compound; space group; case; experiment; theory; remark; result
cubic Ta4Ge3C; P-43m; -; -; PET-OMAD-S (machine-learned potential); -; volume 20.8 Å3/atom
tetragonal ordered In0.8Ga0.2P0.2As0.8; I4mm; -; -; DFT-LDA; -; volume 21.0 Å3/atom
Fe7Co6Ni; P2/m; +1% biaxial strain in the (001) plane, other dimensions held; -; MEAM (force field); -; "total energy per atom referenced to zero strain 3.347 meV atom⁻¹; mean biaxial stress (tension positive) 4.487 GPa"
trigonal ordered AlSe0.75S0.25; P3m1; -; -; PET-MAD-S 1.6+D3(BJ) (machine-learned potential); without LO-TO splitting; highest optical phonon frequency at Γ 451 cm^-1
monoclinic AlGaHfMoO8; Cm; -2.4% biaxial strain in the (010) plane; -; DFT-LDA; -; theoretical lowest direct bandgap 1.892 eV
monoclinic Bi2AsPO8; C2; -; -; r²SCAN; doubtful: it includes the strain energy of another functional's geometry; E_f -1.73 eV per atom
orthorhombic Ti8CN3; C222; at 4 GPa; -; GGA-PBEsol; -; "d_max from C to its first coordination shell 2.066 Å; ΔV/V -2.036 %"
tetragonal ordered Sc0.5Al0.5N; P4/mmm; +0.8% biaxial strain in the (100) plane; -; GGA-PBEsol; -; volume 10.0 Å3/atom
HfZrGe2O8; Pm; -; -; MACE-MPA-0 (machine-learned potential); -; "isotropic shear modulus μ (Hill approximation) 94.25 GPa; polycrystalline Young's modulus (Hill) 243.5 GPa"
orthorhombic VO2 (vanadium(IV) oxide); Pmc21; +4.5% biaxial strain in the (001) plane; -; PET-OMat-S (machine-learned potential); not the ground state; "total energy per atom referenced to zero strain 36.88 meV atom⁻¹; mean biaxial stress (tension positive) 11.61 GPa"
orthorhombic HfW3Si4; Pmm2; -; -; r²SCAN; -; density of states within about 0.2 eV of the Fermi energy 0.374 states/eV per atom
fluorite-type strontium dichloride; Fm-3m; -2% biaxial strain in the (001) plane; "unstrained SrCl2 (Fm-3m): refractive index = 1.6; unstrained SrCl2 (fluorite, Fm-3m): electronic permittivity = 2.72"; GGA-PBEsol; -; "lowest optical phonon frequency at Γ (imaginary shown as negative) 150.8 cm^-1; average ε_∞ 3.064; direction-averaged n(0) 1.750; birefringence Δn (n_e − n_o) 0.006"
trigonal ZrWAlC; P-3m1; P3m1 order with 17% unlike pairs; -; r²SCAN; -; E_f -0.40 eV per atom
tetragonal ordered HgS0.6Se0.4; I-4m2; -; -; r²SCAN; -; bulk modulus K 55 GPa
orthorhombic ordered In0.6Al0.4As0.4Sb0.6; Imm2; -2.25% biaxial strain in the (001) plane; -; GGA-PBE; -; "total energy per atom referenced to zero strain 7.099 meV atom⁻¹; mean biaxial stress (tension positive) -1.673 GPa"
PbTa3C2Ge2; Cmm2; -; -; r²SCAN; -; "crystallographic density D_x 9.569 g cm⁻³; nearest-neighbor distance averaged over all atoms 2.257 Å; lattice constant a 6.401 Å; unit-cell parameter b 8.728 Å; c-axis length 5.711 Å; mean bond length between the Ta site and its 2 nearest neighbours 2.027 Å"